First-principles data

According to r2SCAN+rVV10, Sc(NO3)3·5H2O (P-1, triclinic) has a zz component of the Sc electric-field-gradient tensor in its principal axis system of 1.45 ×10²¹ V/m², a η of the EFG at Sc of 0.73, a Sc NQCC (absolute value) of 7.69 MHz and a highest-frequency Sc NQR line of 1.55 MHz.
At the HSE06 level, CsVN2 (Fd-3m, cubic) shows a computed direct gap E_g^dir of 1.28 eV and a computed energy gap including spin-orbit interaction of 1.25 eV.
At the r2SCAN level, Tb2Ti3Si4 (P41212, tetragonal) shows a modulus of rigidity of 83.5 GPa, an elastic modulus (E) of 203 GPa, a Poisson ratio (ν) of 0.21, a crystallographic density D_x of 5.89 g/cm^3, an incompressibility K of 118 GPa and a universal elastic anisotropy index of 0.11.
According to r2SCAN+U, HgPuO4 (P21/c) has a volume per atom of 16.6 A^3/atom.
According to r2SCAN, MnFeP2 (Pmc21, orthorhombic) has a 3d-projected local density of states at the Fermi level per eV per manganese atom of 0.56, a 3d-projected local density of states at the Fermi level per eV per iron atom of 0.45 and a 3p-projected local density of states at the Fermi level per eV per phosphorus atom of 0.086.
At the r2SCAN+rVV10 shifted to the HSE06 gap level, TlTbS2 (R-3m, rhombohedral) (remark: 4f levels left out) shows a computed blueshift of the absorption onset from the bandgap of 1.09 eV, a direct optical absorption onset E_onset at 10 μm⁻¹ of 3.73 eV, a coefficient of direct absorption for 589 nm light of 0.00 per μm and an ideal PCE at 0.5 μm absorber thickness (direct transitions only) of 1.7 %.
According to r2SCAN, La3Pd4Sn7 (C2/m, monoclinic) has a distance between the nearest palladium and tin atoms of 2.65 Å, a distance between the nearest lanthanum and palladium atoms of 3.25 Å and a distance between the nearest lanthanum and tin atoms of 3.30 Å.
According to r2SCAN+rVV10, InP5 (Pmc21, orthorhombic) has an electron effective mass m* of 0.48 mₑ.
At the r2SCAN level, Ba3Pd7Ge4 (C2/m, monoclinic) shows a volume per atom of 22.0 A^3/atom.
At the r2SCAN level, Sc3GeSe2 (Immm, orthorhombic) shows a zz component of the Ge electric-field-gradient tensor in its principal axis system of 2.16 ×10²¹ V/m², a η of the EFG at Ge of 0.07, a Ge NQCC (absolute value) of 10.2 MHz, a highest-frequency Ge NQR line of 1.70 MHz, a zz component of the Se electric-field-gradient tensor in its principal axis system of -1.70 ×10²¹ V/m² and a η of the EFG at Se of 0.09.
According to r2SCAN, Ba8GaGe2 (C2/m, monoclinic) has a K_0 of 17 GPa.
At the r2SCAN level, HfIr (Cmcm, orthorhombic) shows an ε_2 at 0.5 eV excluding the intraband (Drude) term of 37, an ε_2 at 0.75 eV excluding the intraband (Drude) term of 36, an ε_2 at 1 eV excluding the intraband (Drude) term of 24, an ε_2 at 1.25 eV excluding the intraband (Drude) term of 25, an ε_2 at 1.5 eV excluding the intraband (Drude) term of 24 and an ε_2 at 2 eV excluding the intraband (Drude) term of 23.
According to r2SCAN, AcRhAsN (P4/nmm, tetragonal) has a magnetization of 0.038 T and a DOS spin polarization at E_F of 37 %.
At the r2SCAN level, AlRhO3 (P63/mmc, hexagonal) shows an electron effective mass m* of 1.50 mₑ.
According to HSE06, SnB2S4 (P21/c, monoclinic) has a computed electronic band gap of 2.44 eV.
At the r2SCAN+U+rVV10 level, InVF3 (C2/m, monoclinic) shows an average on-site plus induced spin moment μ_s per V of 3 μB.
At the r2SCAN level, La2CuZnAl6 (P4mm, tetragonal) shows a mean La Bader volume of 23.0 Å3, a mean Cu Bader volume of 25.4 Å3, a mean Zn Bader volume of 25.2 Å3 and a mean Al Bader volume of 17.1 Å3.
At the r2SCAN level, CrRuGa (I4mm, tetragonal) shows a maximum sphere-projected spin moment of 2.69 μB.
According to r2SCAN, Cu3V(PO4)4 (Pm, monoclinic) has an elastic modulus c11 of 129 GPa, an elastic modulus c12 of 1.7 GPa, an elastic modulus c13 of 45.2 GPa, an elastic modulus c22 of 157 GPa, an elastic modulus c23 of -1.3 GPa and an elastic modulus c33 of 160 GPa.
At the r2SCAN+rVV10 shifted to the HSE06 gap level, Rb4AgBr3 (Cmmm, orthorhombic) shows a computed blueshift of the absorption onset from the bandgap of 0.00 eV, a direct optical absorption onset E_onset at 10 μm⁻¹ of 2.64 eV, a coefficient of direct absorption for 589 nm light of 0.00 per μm and an ideal PCE at 0.5 μm absorber thickness (direct transitions only) of 12.0 %.
At the r2SCAN+SOC level, Ba3Y2WO9 (Immm, orthorhombic) shows a r2SCAN band gap with spin-orbit coupling of 2.38 eV.
At the r2SCAN+U+rVV10 shifted to the HSE06 gap level, KAlVBr6 (P-31c) shows an ordinary index n_o at 589 nm (E ⊥ c) of 1.88 and a refractive index for 589 nm light polarised parallel to the c-axis of 1.83.
At the r2SCAN level, Bi4Ru6O19 (P1, triclinic) shows an average Bi Bader charge of 2.05 e, an average Ru Bader charge of 1.88 e and an average O Bader charge of -1.02 e.
At the r2SCAN level, RhPt7Bi2Sb2 (I4/mmm, tetragonal) shows a maximum sphere-projected spin moment of 1.12 μB.
At the r2SCAN level, chalcopyrite zinc germanium nitride shows an elastic modulus c11 of 271 GPa, an elastic modulus c12 of 139 GPa, an elastic modulus c13 of 150 GPa, an elastic modulus c33 of 265 GPa, an elastic modulus c44 of 150 GPa and an elastic modulus c66 of 141 GPa.
According to r2SCAN+rVV10, AgRhTe4 (P2/m, monoclinic) has an E_f of -0.24 eV atom⁻¹.
According to r2SCAN+U, MgMn3O(PO4)3 (P21/m) has an electron effective mass along the b axis of 0.42 mₑ.
According to r2SCAN, Sr2AgAu3Al4 (P-4m2, tetragonal) has a ρ × λ (worst axis) of 37.3 ×10⁻¹⁶ Ω m².
At the r2SCAN level, Sc2Pd3Cu3 (Pmmm, orthorhombic) shows a ρ × λ (worst axis) of 23.0 ×10⁻¹⁶ Ω m².
According to r2SCAN, MoPd2Pt3 (Cmmm) has an ε_2 at 3 eV excluding the intraband (Drude) term of 22 and an ε_2 at 5 eV excluding the intraband (Drude) term of 5.5.
According to r2SCAN, Ho2RhGe2 (C2/m, monoclinic) has a K_0 of 106 GPa.
According to r2SCAN, Hf3CuAu2Zn3 (P-62m, hexagonal) has an ε_1 at 633 nm of -1.1 and an imaginary part of the dielectric constant at a wavelength of 633 nm of 26.